Relaxed structures from a DFT study of an adlayer of AlF on Al-terminated D023-ZrAl3(110)

They can include metastable forms and reference structures, such as a clean host or a free molecule. Learned potentials proposed many of the starting structures, and made any amorphous part.

A slab (Al75F9Zr18), relaxed in rev-vdW-DF2 with the first 48 atoms held:
102
Lattice="12.1265 0 0 -0.2084 12.1247 0 0 0 25" pbc="T T F"
Al 6.063 0 6
Al 0.993 1.01 6
Al 8.05 2.021 6
Al 2.979 3.031 6
Al 10.036 4.042 6
Al 4.966 5.052 6
Al -0.104 6.062 6
Al 6.952 7.073 6
Al 1.882 8.083 6
Al 8.938 9.094 6
Al 3.869 10.104 6
Al 10.925 11.114 6
Al 3.529 0.505 7.417
Zr 10.662 1.439 7.417
Zr 5.437 2.602 7.417
Al 0.444 3.537 7.417
Al 7.502 4.546 7.417
Zr 2.508 5.481 7.417
Zr 9.41 6.644 7.417
Al 4.416 7.579 7.417
Al 11.474 8.588 7.417
Zr 6.481 9.523 7.417
Zr 1.256 10.685 7.417
Al 8.389 11.62 7.417
Al 6.063 0 8.834
Al 0.993 1.01 8.834
Al 8.05 2.021 8.834
Al 2.979 3.031 8.834
Al 10.036 4.042 8.834
Al 4.966 5.052 8.834
Al -0.104 6.062 8.834
Al 6.952 7.073 8.834
Al 1.882 8.083 8.834
Al 8.938 9.094 8.834
Al 3.869 10.104 8.834
Al 10.925 11.114 8.834
Zr 3.451 0.581 10.25
Al 10.584 1.516 10.25
Al 5.515 2.525 10.25
Zr 0.522 3.46 10.25
Zr 7.423 4.623 10.25
Al 2.43 5.558 10.25
Al 9.488 6.567 10.25
Zr 4.495 7.502 10.25
Zr 11.396 8.665 10.25
Al 6.403 9.599 10.25
Al 1.334 10.608 10.25
Zr 8.467 11.543 10.25
Al 6.054 0 11.642
Al 8.051 2.027 11.625
Al 10.03 4.05 11.647
Al 11.997 6.068 11.635
Al 1.872 8.109 11.643
Al 3.853 10.117 11.642
Al 1.022 1.018 11.721
Al 2.983 3.009 11.739
Al 4.991 5.052 11.747
Al 6.943 7.049 11.711
Al 8.947 9.092 11.713
Al 10.92 11.089 11.719
Zr 2.495 5.487 13.028
Al 3.521 0.511 13.094
Zr 10.692 1.44 13.055
Al 7.536 4.512 13.091
Al 11.516 8.537 13.085
Zr 6.457 9.476 13.109
Al 8.411 11.602 13.082
Zr 5.479 2.575 13.173
Al 0.495 3.518 13.219
Zr 9.402 6.649 13.15
Al 4.413 7.536 13.219
Zr 1.216 10.706 13.203
Al 8.088 1.918 14.388
Al 10.168 3.919 14.379
Al 0.014 5.977 14.38
Al 1.937 7.928 14.405
Al 3.889 10.029 14.352
Al 5.892 12.039 14.351
Al 6.833 6.979 14.544
Al 8.906 9.169 14.52
Al 0.989 1.179 14.597
Al 2.858 3.15 14.632
Al 10.764 11.181 14.633
Al 4.777 5.211 14.663
Al 4.617 1.5 15.794
Al 6.438 3.545 15.775
Al 8.677 5.413 15.812
Al 10.524 7.47 15.774
Al 0.478 9.541 15.802
Al 2.368 11.545 15.832
Al 10.258 1.425 15.913
Al 6.09 9.446 15.947
Al 8.222 11.606 15.877
F 3.599 0.473 16.931
F 7.554 4.461 16.905
F 11.46 8.595 16.884
F 5.588 2.475 17.035
F 9.576 6.482 17.028
F 7.201 10.517 16.988
F 1.411 10.536 17.059
F 5.39 8.562 17.189
F 10.886 1.968 17.372

A slab (Al75F9Zr18), relaxed in rev-vdW-DF2 with the first 48 atoms held:
102
Lattice="12.1265 0 0 -0.2084 12.1247 0 0 0 25" pbc="T T F"
Al 6.063 0 6
Al 0.993 1.01 6
Al 8.05 2.021 6
Al 2.979 3.031 6
Al 10.036 4.042 6
Al 4.966 5.052 6
Al -0.104 6.062 6
Al 6.952 7.073 6
Al 1.882 8.083 6
Al 8.938 9.094 6
Al 3.869 10.104 6
Al 10.925 11.114 6
Al 3.529 0.505 7.417
Zr 10.662 1.439 7.417
Zr 5.437 2.602 7.417
Al 0.444 3.537 7.417
Al 7.502 4.546 7.417
Zr 2.508 5.481 7.417
Zr 9.41 6.644 7.417
Al 4.416 7.579 7.417
Al 11.474 8.588 7.417
Zr 6.481 9.523 7.417
Zr 1.256 10.685 7.417
Al 8.389 11.62 7.417
Al 6.063 0 8.834
Al 0.993 1.01 8.834
Al 8.05 2.021 8.834
Al 2.979 3.031 8.834
Al 10.036 4.042 8.834
Al 4.966 5.052 8.834
Al -0.104 6.062 8.834
Al 6.952 7.073 8.834
Al 1.882 8.083 8.834
Al 8.938 9.094 8.834
Al 3.869 10.104 8.834
Al 10.925 11.114 8.834
Zr 3.451 0.581 10.25
Al 10.584 1.516 10.25
Al 5.515 2.525 10.25
Zr 0.522 3.46 10.25
Zr 7.423 4.623 10.25
Al 2.43 5.558 10.25
Al 9.488 6.567 10.25
Zr 4.495 7.502 10.25
Zr 11.396 8.665 10.25
Al 6.403 9.599 10.25
Al 1.334 10.608 10.25
Zr 8.467 11.543 10.25
Al 6.061 0.003 11.634
Al 8.056 2.027 11.64
Al 10.036 4.048 11.601
Al 12.017 6.056 11.557
Al 1.865 8.099 11.643
Al 3.855 10.109 11.634
Al 1.02 1.012 11.727
Al 2.981 3.011 11.74
Al 6.942 7.062 11.698
Al 8.948 9.095 11.729
Al 10.932 11.104 11.713
Al 4.989 5.054 11.754
Zr 10.69 1.461 13.046
Zr 2.489 5.485 13.048
Al 3.522 0.511 13.092
Al 7.522 4.516 13.083
Zr 9.397 6.601 13.101
Zr 6.443 9.499 13.084
Al 8.446 11.574 13.124
Zr 5.47 2.573 13.176
Al 4.406 7.539 13.224
Al 11.402 8.607 13.197
Zr 1.246 10.685 13.177
Al 0.497 3.522 13.252
Al -0.064 6.07 14.233
Al 10.139 3.999 14.282
Al 3.898 10.026 14.334
Al 5.908 12.061 14.321
Al 8.109 1.909 14.394
Al 1.901 7.979 14.368
Al 6.829 6.994 14.488
Al 0.969 1.145 14.594
Al 2.86 3.136 14.643
Al 8.851 9.062 14.647
Al 10.819 11.169 14.648
Al 4.803 5.209 14.671
Al 4.679 1.562 15.806
Al 6.604 3.659 15.754
Al 8.88 5.832 15.816
Al 2.328 11.494 15.826
Al 10.241 1.359 15.922
Al 6.106 9.424 15.928
Al 8.263 11.511 15.924
Al 0.29 9.348 15.952
F 3.638 0.457 16.848
F 7.799 4.639 16.759
Al 10.081 8.61 16.907
F 5.708 2.562 16.993
F 1.436 10.494 17.029
F 7.005 10.64 16.985
F 5.466 8.433 17.119
F 9.633 6.761 17.159
F 10.833 2.105 17.303
F 9.609 9.229 18.387

A slab (Al75F9Zr18), relaxed in rev-vdW-DF2 with the first 48 atoms held:
102
Lattice="12.1265 0 0 -0.2084 12.1247 0 0 0 25" pbc="T T F"
Al 6.063 0 6
Al 0.993 1.01 6
Al 8.05 2.021 6
Al 2.979 3.031 6
Al 10.036 4.042 6
Al 4.966 5.052 6
Al -0.104 6.062 6
Al 6.952 7.073 6
Al 1.882 8.083 6
Al 8.938 9.094 6
Al 3.869 10.104 6
Al 10.925 11.114 6
Al 3.529 0.505 7.417
Zr 10.662 1.439 7.417
Zr 5.437 2.602 7.417
Al 0.444 3.537 7.417
Al 7.502 4.546 7.417
Zr 2.508 5.481 7.417
Zr 9.41 6.644 7.417
Al 4.416 7.579 7.417
Al 11.474 8.588 7.417
Zr 6.481 9.523 7.417
Zr 1.256 10.685 7.417
Al 8.389 11.62 7.417
Al 6.063 0 8.834
Al 0.993 1.01 8.834
Al 8.05 2.021 8.834
Al 2.979 3.031 8.834
Al 10.036 4.042 8.834
Al 4.966 5.052 8.834
Al -0.104 6.062 8.834
Al 6.952 7.073 8.834
Al 1.882 8.083 8.834
Al 8.938 9.094 8.834
Al 3.869 10.104 8.834
Al 10.925 11.114 8.834
Zr 3.451 0.581 10.25
Al 10.584 1.516 10.25
Al 5.515 2.525 10.25
Zr 0.522 3.46 10.25
Zr 7.423 4.623 10.25
Al 2.43 5.558 10.25
Al 9.488 6.567 10.25
Zr 4.495 7.502 10.25
Zr 11.396 8.665 10.25
Al 6.403 9.599 10.25
Al 1.334 10.608 10.25
Zr 8.467 11.543 10.25
Al 6.068 0.012 11.642
Al 8.042 2.024 11.62
Al 10.042 4.051 11.646
Al -0.103 6.058 11.56
Al 1.861 8.084 11.647
Al 3.852 10.109 11.64
Al 1.018 1.017 11.719
Al 2.984 3.018 11.705
Al 4.975 5.057 11.708
Al 6.949 7.066 11.7
Al 8.953 9.1 11.72
Al 10.934 11.108 11.724
Al 3.589 0.474 13.104
Zr 10.669 1.456 13.051
Al 0.459 3.512 13.054
Al 7.52 4.539 13.096
Zr 2.493 5.477 13.125
Zr 9.396 6.606 13.119
Zr 6.473 9.534 13.084
Zr 5.449 2.62 13.178
Al 4.43 7.557 13.177
Al 11.391 8.62 13.19
Zr 1.261 10.707 13.175
Al 8.463 11.576 13.259
Al 11.984 6.069 14.235
Al 8.178 1.96 14.335
Al 1.892 8.05 14.339
Al 3.914 10.025 14.359
Al 5.985 12.089 14.374
Al 2.919 3.024 14.541
Al 10.183 3.953 14.486
Al 4.982 5.16 14.505
Al 6.857 7.082 14.504
Al 10.813 11.22 14.6
Al 0.855 1.165 14.673
Al 8.935 9.155 14.688
Al 0.533 3.777 15.838
Al 8.678 5.693 15.841
Al 0.376 9.519 15.841
Al 6.288 9.726 15.8
Al 2.424 11.559 15.811
Al 4.857 1.57 15.855
Al 6.86 3.759 15.854
Al 2.667 6.003 15.957
F 3.623 0.602 16.846
F 1.516 5 16.949
F 5.776 2.627 17.013
F 11.484 8.633 17.044
F 1.407 10.567 17.003
F 3.662 6.645 17.145
Al 9.623 8.545 17.088
F 9.398 6.716 17.21
F 6.246 9.643 17.461
F 9.31 9.121 18.611

A slab (Al75F9Zr18), relaxed in rev-vdW-DF2 with the first 48 atoms held:
102
Lattice="12.1265 0 0 -0.2084 12.1247 0 0 0 25" pbc="T T F"
Al 6.063 0 6
Al 0.993 1.01 6
Al 8.05 2.021 6
Al 2.979 3.031 6
Al 10.036 4.042 6
Al 4.966 5.052 6
Al -0.104 6.062 6
Al 6.952 7.073 6
Al 1.882 8.083 6
Al 8.938 9.094 6
Al 3.869 10.104 6
Al 10.925 11.114 6
Al 3.529 0.505 7.417
Zr 10.662 1.439 7.417
Zr 5.437 2.602 7.417
Al 0.444 3.537 7.417
Al 7.502 4.546 7.417
Zr 2.508 5.481 7.417
Zr 9.41 6.644 7.417
Al 4.416 7.579 7.417
Al 11.474 8.588 7.417
Zr 6.481 9.523 7.417
Zr 1.256 10.685 7.417
Al 8.389 11.62 7.417
Al 6.063 0 8.834
Al 0.993 1.01 8.834
Al 8.05 2.021 8.834
Al 2.979 3.031 8.834
Al 10.036 4.042 8.834
Al 4.966 5.052 8.834
Al -0.104 6.062 8.834
Al 6.952 7.073 8.834
Al 1.882 8.083 8.834
Al 8.938 9.094 8.834
Al 3.869 10.104 8.834
Al 10.925 11.114 8.834
Zr 3.451 0.581 10.25
Al 10.584 1.516 10.25
Al 5.515 2.525 10.25
Zr 0.522 3.46 10.25
Zr 7.423 4.623 10.25
Al 2.43 5.558 10.25
Al 9.488 6.567 10.25
Zr 4.495 7.502 10.25
Zr 11.396 8.665 10.25
Al 6.403 9.599 10.25
Al 1.334 10.608 10.25
Zr 8.467 11.543 10.25
Al 8.05 2.026 11.628
Al 10.038 4.04 11.606
Al -0.101 6.052 11.613
Al 1.876 8.069 11.642
Al 3.88 10.097 11.639
Al 5.873 12.109 11.637
Al 1.006 1.022 11.703
Al 2.976 3.036 11.698
Al 4.971 5.077 11.735
Al 6.931 7.073 11.717
Al 8.934 9.098 11.708
Al 10.911 11.111 11.716
Zr 10.687 1.47 13.105
Zr 5.438 2.605 13.054
Al 0.456 3.54 13.091
Al 7.468 4.542 13.106
Zr 9.391 6.612 13.135
Al 4.365 7.62 13.098
Zr 6.484 9.537 13.126
Zr 1.264 10.68 13.084
Al 3.514 0.546 13.227
Zr 2.51 5.471 13.171
Al 8.476 11.598 13.174
Al 11.404 8.634 13.256
Al 5.997 0.095 14.34
Al 9.987 4.012 14.296
Al 11.971 6.137 14.3
Al 8.066 1.908 14.406
Al 1.778 8.134 14.376
Al 3.838 10.2 14.365
Al 1.076 1.017 14.514
Al 3.018 2.913 14.531
Al 6.889 7.003 14.529
Al 9.02 9.072 14.534
Al 4.973 5.004 14.643
Al 10.935 11.067 14.684
Al 6.974 3.768 15.808
Al 1.086 4.309 15.842
Al 1.438 10.481 15.795
Al 7.321 10.727 15.806
Al 11.379 2.403 15.859
Al 9.185 6.154 15.928
Al 3.074 6.519 15.89
Al 5.27 8.652 15.858
F 8.046 4.945 16.766
F 4.262 7.51 16.913
F 2.127 5.444 17.015
F 6.32 9.672 16.992
F 8.367 11.553 17.032
Al 10.222 11.659 17.085
F 10.645 1.371 17.202
F 9.954 6.821 17.254
F 1.581 10.689 17.441
F 10.56 11.118 18.614

A slab (Al78F12Zr18), relaxed in rev-vdW-DF2 with the first 48 atoms held:
108
Lattice="12.1265 0 0 -0.2084 12.1247 0 0 0 25" pbc="T T F"
Al 6.063 0 6
Al 0.993 1.01 6
Al 8.05 2.021 6
Al 2.979 3.031 6
Al 10.036 4.042 6
Al 4.966 5.052 6
Al -0.104 6.062 6
Al 6.952 7.073 6
Al 1.882 8.083 6
Al 8.938 9.094 6
Al 3.869 10.104 6
Al 10.925 11.114 6
Al 3.529 0.505 7.417
Zr 10.662 1.439 7.417
Zr 5.437 2.602 7.417
Al 0.444 3.537 7.417
Al 7.502 4.546 7.417
Zr 2.508 5.481 7.417
Zr 9.41 6.644 7.417
Al 4.416 7.579 7.417
Al 11.474 8.588 7.417
Zr 6.481 9.523 7.417
Zr 1.256 10.685 7.417
Al 8.389 11.62 7.417
Al 6.063 0 8.834
Al 0.993 1.01 8.834
Al 8.05 2.021 8.834
Al 2.979 3.031 8.834
Al 10.036 4.042 8.834
Al 4.966 5.052 8.834
Al -0.104 6.062 8.834
Al 6.952 7.073 8.834
Al 1.882 8.083 8.834
Al 8.938 9.094 8.834
Al 3.869 10.104 8.834
Al 10.925 11.114 8.834
Zr 3.451 0.581 10.25
Al 10.584 1.516 10.25
Al 5.515 2.525 10.25
Zr 0.522 3.46 10.25
Zr 7.423 4.623 10.25
Al 2.43 5.558 10.25
Al 9.488 6.567 10.25
Zr 4.495 7.502 10.25
Zr 11.396 8.665 10.25
Al 6.403 9.599 10.25
Al 1.334 10.608 10.25
Zr 8.467 11.543 10.25
Al 6.048 0 11.619
Al 8.06 2.017 11.638
Al 10.032 4.045 11.642
Al 12.01 6.065 11.627
Al 1.879 8.093 11.633
Al 3.855 10.116 11.615
Al 1.02 1.031 11.723
Al 2.993 3.032 11.684
Al 4.981 5.029 11.702
Al 6.946 7.047 11.701
Al 8.961 9.085 11.711
Al 10.923 11.098 11.725
Zr 6.471 9.513 12.994
Zr 10.694 1.454 13.061
Al 0.462 3.558 13.081
Al 7.497 4.538 13.146
Zr 2.525 5.5 13.072
Al 11.492 8.574 13.107
Al 8.427 11.567 13.117
Al 3.509 0.539 13.161
Zr 5.449 2.541 13.204
Al 4.462 7.536 13.17
Zr 1.246 10.716 13.179
Zr 9.382 6.661 13.257
Al 8.119 1.904 14.342
Al 3.97 10.011 14.302
Al 10.167 4.027 14.391
Al -0.023 6.014 14.367
Al 1.943 8.073 14.355
Al 5.94 12.057 14.355
Al 4.99 5.074 14.504
Al 0.961 1.201 14.616
Al 2.851 3.137 14.598
Al 6.817 7.142 14.627
Al 8.838 9.231 14.649
Al 10.806 11.161 14.572
Al 10.483 7.37 15.841
Al 0.411 9.575 15.815
Al 2.434 11.51 15.764
Al 4.74 1.664 15.939
Al 10.526 1.746 15.892
Al 6.774 3.549 15.873
Al 8.471 5.441 15.907
Al 2.577 5.992 15.867
Al 6.386 9.821 15.855
Al 0.383 3.839 15.987
Al 8.274 11.676 15.951
F 3.428 2.84 16.411
F 3.749 0.373 16.834
Al 5.629 7.011 16.922
F 11.433 8.563 16.889
F 1.64 4.938 17.04
F 1.458 10.538 17.024
F 9.622 0.683 17.068
F 5.904 2.403 17.122
F 9.559 6.436 17.113
F 3.804 6.689 17.055
F 11.525 2.654 17.163
F 5.586 8.85 17.224
F 6.176 6.344 18.352

A slab (Al78F12Zr18), relaxed in rev-vdW-DF2 with the first 48 atoms held:
108
Lattice="12.1265 0 0 -0.2084 12.1247 0 0 0 25" pbc="T T F"
Al 6.063 0 6
Al 0.993 1.01 6
Al 8.05 2.021 6
Al 2.979 3.031 6
Al 10.036 4.042 6
Al 4.966 5.052 6
Al -0.104 6.062 6
Al 6.952 7.073 6
Al 1.882 8.083 6
Al 8.938 9.094 6
Al 3.869 10.104 6
Al 10.925 11.114 6
Al 3.529 0.505 7.417
Zr 10.662 1.439 7.417
Zr 5.437 2.602 7.417
Al 0.444 3.537 7.417
Al 7.502 4.546 7.417
Zr 2.508 5.481 7.417
Zr 9.41 6.644 7.417
Al 4.416 7.579 7.417
Al 11.474 8.588 7.417
Zr 6.481 9.523 7.417
Zr 1.256 10.685 7.417
Al 8.389 11.62 7.417
Al 6.063 0 8.834
Al 0.993 1.01 8.834
Al 8.05 2.021 8.834
Al 2.979 3.031 8.834
Al 10.036 4.042 8.834
Al 4.966 5.052 8.834
Al -0.104 6.062 8.834
Al 6.952 7.073 8.834
Al 1.882 8.083 8.834
Al 8.938 9.094 8.834
Al 3.869 10.104 8.834
Al 10.925 11.114 8.834
Zr 3.451 0.581 10.25
Al 10.584 1.516 10.25
Al 5.515 2.525 10.25
Zr 0.522 3.46 10.25
Zr 7.423 4.623 10.25
Al 2.43 5.558 10.25
Al 9.488 6.567 10.25
Zr 4.495 7.502 10.25
Zr 11.396 8.665 10.25
Al 6.403 9.599 10.25
Al 1.334 10.608 10.25
Zr 8.467 11.543 10.25
Al 8.039 2.02 11.581
Al 10.028 4.043 11.605
Al 12.011 6.06 11.628
Al 1.871 8.081 11.612
Al 3.874 10.103 11.624
Al 5.878 12.112 11.644
Al 1.001 1.006 11.712
Al 2.976 3.026 11.692
Al 4.963 5.061 11.7
Al 6.946 7.065 11.705
Al 8.938 9.094 11.723
Al 10.915 11.111 11.694
Zr 10.65 1.461 13.078
Zr 5.457 2.607 13.06
Al 0.465 3.506 13.149
Al 7.491 4.516 13.098
Al 4.418 7.551 13.096
Al 11.427 8.603 13.136
Zr 6.469 9.511 13.125
Zr 1.242 10.672 13.147
Al 3.523 0.553 13.167
Zr 2.499 5.472 13.154
Zr 9.39 6.616 13.185
Al 8.406 11.61 13.154
Al 8.075 1.932 14.287
Al 10.03 4.002 14.3
Al -0.09 6.055 14.334
Al 1.87 8.095 14.301
Al 3.873 10.12 14.322
Al 5.99 0.087 14.397
Al 0.99 1.051 14.543
Al 5.011 5.05 14.512
Al 6.887 7.016 14.527
Al 8.947 9.154 14.543
Al 3.05 2.973 14.645
Al 10.835 11.174 14.589
Al 6.462 3.291 15.845
Al 11.362 2.441 15.901
Al 8.294 5.218 15.919
Al 3.11 6.45 15.851
Al 10.367 7.32 15.874
Al 5.303 8.645 15.866
Al 0.407 9.601 15.857
Al 7.278 10.774 15.887
Al 2.455 11.593 15.882
Al 1.123 4.295 15.978
F 11.462 8.465 16.847
F 4.258 7.498 16.878
Al 10.222 11.717 17.035
F 3.466 0.521 17.133
Al 3.625 2.365 17.067
F 2.147 5.527 17.074
F 9.418 6.326 17.068
F 6.292 9.654 17.05
F 1.46 10.525 17.054
F 8.391 11.535 17.126
F 10.567 1.41 17.232
F 5.447 2.548 17.221
F 3.034 2.849 18.548
F 10.756 11.092 18.485

A slab (Al78F12Zr18), relaxed in rev-vdW-DF2 with the first 48 atoms held:
108
Lattice="12.1265 0 0 -0.2084 12.1247 0 0 0 25" pbc="T T F"
Al 6.063 0 6
Al 0.993 1.01 6
Al 8.05 2.021 6
Al 2.979 3.031 6
Al 10.036 4.042 6
Al 4.966 5.052 6
Al -0.104 6.062 6
Al 6.952 7.073 6
Al 1.882 8.083 6
Al 8.938 9.094 6
Al 3.869 10.104 6
Al 10.925 11.114 6
Al 3.529 0.505 7.417
Zr 10.662 1.439 7.417
Zr 5.437 2.602 7.417
Al 0.444 3.537 7.417
Al 7.502 4.546 7.417
Zr 2.508 5.481 7.417
Zr 9.41 6.644 7.417
Al 4.416 7.579 7.417
Al 11.474 8.588 7.417
Zr 6.481 9.523 7.417
Zr 1.256 10.685 7.417
Al 8.389 11.62 7.417
Al 6.063 0 8.834
Al 0.993 1.01 8.834
Al 8.05 2.021 8.834
Al 2.979 3.031 8.834
Al 10.036 4.042 8.834
Al 4.966 5.052 8.834
Al -0.104 6.062 8.834
Al 6.952 7.073 8.834
Al 1.882 8.083 8.834
Al 8.938 9.094 8.834
Al 3.869 10.104 8.834
Al 10.925 11.114 8.834
Zr 3.451 0.581 10.25
Al 10.584 1.516 10.25
Al 5.515 2.525 10.25
Zr 0.522 3.46 10.25
Zr 7.423 4.623 10.25
Al 2.43 5.558 10.25
Al 9.488 6.567 10.25
Zr 4.495 7.502 10.25
Zr 11.396 8.665 10.25
Al 6.403 9.599 10.25
Al 1.334 10.608 10.25
Zr 8.467 11.543 10.25
Al 6.065 0 11.643
Al 10.045 4.038 11.59
Al -0.093 6.055 11.607
Al 1.881 8.064 11.605
Al 3.871 10.102 11.634
Al 0.992 1.018 11.714
Al 8.037 2.017 11.664
Al 2.956 3.024 11.694
Al 4.969 5.064 11.715
Al 6.928 7.077 11.717
Al 8.941 9.11 11.709
Al 10.925 11.135 11.656
Zr 9.409 6.632 13.028
Al 3.455 0.498 13.078
Zr 5.38 2.582 13.076
Al 0.435 3.552 13.109
Al 7.448 4.575 13.106
Al 4.403 7.579 13.104
Zr 1.22 10.63 13.061
Zr 10.659 1.471 13.215
Zr 2.515 5.456 13.162
Al 11.418 8.594 13.197
Zr 6.489 9.52 13.237
Al 8.448 11.59 13.203
Al 9.91 4.061 14.291
Al 11.931 6.109 14.307
Al 1.825 8.04 14.296
Al 5.862 0.021 14.365
Al 7.94 2.063 14.396
Al 3.759 10.153 14.386
Al 10.952 11.046 14.48
Al 1.097 0.923 14.598
Al 2.966 2.912 14.57
Al 5.062 5.019 14.556
Al 7.025 6.924 14.64
Al 9.049 9.035 14.624
Al 11.599 2.725 15.829
Al 1.263 4.531 15.845
Al 3.262 6.525 15.824
Al 5.341 8.684 15.816
Al 7.216 10.68 15.817
Al 5.364 2.126 15.916
Al 9.335 6.133 15.858
Al 1.144 9.956 15.861
Al 3.272 0.073 16.008
Al 9.634 0.749 15.957
Al 7.433 4.271 15.96
F 10.62 11.505 16.351
F 4.373 7.552 16.892
F 8.194 11.805 16.862
Al 10.148 8.955 16.991
F 11.964 9.251 16.974
F 4.271 1.241 17.143
F 10.486 1.864 17.117
F 6.235 3.182 17.103
F 2.288 5.598 17.058
F 6.261 9.702 17.076
F 1.965 11.007 17.113
F 10.144 7.111 17.202
F 9.653 9.517 18.477

A slab (Al78F12Zr18), relaxed in rev-vdW-DF2 with the first 48 atoms held:
108
Lattice="12.1265 0 0 -0.2084 12.1247 0 0 0 25" pbc="T T F"
Al 6.063 0 6
Al 0.993 1.01 6
Al 8.05 2.021 6
Al 2.979 3.031 6
Al 10.036 4.042 6
Al 4.966 5.052 6
Al -0.104 6.062 6
Al 6.952 7.073 6
Al 1.882 8.083 6
Al 8.938 9.094 6
Al 3.869 10.104 6
Al 10.925 11.114 6
Al 3.529 0.505 7.417
Zr 10.662 1.439 7.417
Zr 5.437 2.602 7.417
Al 0.444 3.537 7.417
Al 7.502 4.546 7.417
Zr 2.508 5.481 7.417
Zr 9.41 6.644 7.417
Al 4.416 7.579 7.417
Al 11.474 8.588 7.417
Zr 6.481 9.523 7.417
Zr 1.256 10.685 7.417
Al 8.389 11.62 7.417
Al 6.063 0 8.834
Al 0.993 1.01 8.834
Al 8.05 2.021 8.834
Al 2.979 3.031 8.834
Al 10.036 4.042 8.834
Al 4.966 5.052 8.834
Al -0.104 6.062 8.834
Al 6.952 7.073 8.834
Al 1.882 8.083 8.834
Al 8.938 9.094 8.834
Al 3.869 10.104 8.834
Al 10.925 11.114 8.834
Zr 3.451 0.581 10.25
Al 10.584 1.516 10.25
Al 5.515 2.525 10.25
Zr 0.522 3.46 10.25
Zr 7.423 4.623 10.25
Al 2.43 5.558 10.25
Al 9.488 6.567 10.25
Zr 4.495 7.502 10.25
Zr 11.396 8.665 10.25
Al 6.403 9.599 10.25
Al 1.334 10.608 10.25
Zr 8.467 11.543 10.25
Al 6.076 0.008 11.613
Al 8.053 2.007 11.64
Al 10.04 4.043 11.631
Al -0.093 6.052 11.636
Al 1.881 8.067 11.597
Al 3.867 10.114 11.612
Al 1.006 1.015 11.685
Al 2.985 3.022 11.733
Al 4.963 5.046 11.71
Al 6.95 7.066 11.694
Al 8.953 9.095 11.704
Al 10.912 11.104 11.714
Zr 10.673 1.465 13.047
Al 7.5 4.517 13.024
Zr 6.473 9.53 13.022
Zr 1.253 10.678 13.049
Al 0.504 3.47 13.132
Zr 9.389 6.627 13.076
Al 3.486 0.525 13.203
Zr 5.435 2.592 13.186
Zr 2.521 5.48 13.195
Al 4.469 7.556 13.243
Al 11.423 8.638 13.251
Al 8.471 11.568 13.252
Al 11.911 6.193 14.319
Al 1.827 8.16 14.284
Al 3.852 10.144 14.302
Al 5.895 12.104 14.296
Al 8.165 2.119 14.394
Al 10.204 4.028 14.38
Al 1.028 1.021 14.488
Al 6.937 7.135 14.526
Al 2.985 2.927 14.593
Al 5.093 5.079 14.623
Al 8.992 9.022 14.602
Al 11.033 11.047 14.631
Al 8.089 4.987 15.555
Al 1.263 4.721 15.766
Al 6.906 10.103 15.794
Al 10.267 1.052 15.89
Al 3.418 6.607 15.96
Al 4.89 1.643 16.291
Al 7.736 0.473 16.43
Al 3.064 11.681 16.485
Al 4.108 9.004 16.607
Al 9.414 10.601 16.738
F 0.498 3.582 16.875
F 2.207 5.655 17.024
Al 1.08 1.767 17.083
F 5.833 9.356 17.123
F 7.267 4.556 17.164
Al 5.45 4.799 17.188
F 1.451 12.045 17.22
F 11.432 1.402 17.321
F 6.429 1.216 17.42
F 4.867 3.128 17.453
F 3.344 10.255 17.7
F 9.873 10.113 18.273
F 1.993 2.175 18.422
F 5.155 5.681 18.569
